Compound & Case & Functional & Force pulling the H back (at 2.28 fs) [eV/Å] & Force pulling the H back (at 5.35 fs) [eV/Å] & Force pulling the H back (at 9.99 fs) [eV/Å] & Force pulling the H back (at 16.62 fs) [eV/Å] \\
\hline
pristine Ge(100) in the p(2×2) buckled-dimer reconstruction after an uptake of 1.6 HF nm⁻² & recoil ejection of H from the surface, single trajectory, H bonded to 1 surface Ge atom and 0.15 Å lower than the highest atom, given 3.278 eV of kinetic energy along the outward normal, 1.28 nm² supercell, T = 0 K & r²SCAN molecular dynamics & 2.71 & 2.18 & 0.66 & 0.25 \\